Calculated properties

HCHO on Si-terminated CoSi$_2$(111); rev-vdW-DF2; shortest interfacial C–Si bond, adsorbate C to surface Si 1.99 Å; shortest interfacial O–Si bond, adsorbate O to surface Si 1.76 Å; shortest interfacial O–Co bond, adsorbate O to surface Co 2.05 Å; C–H bond length in the adsorbate 1.10 Å; C–O bond length in the adsorbate 1.47 Å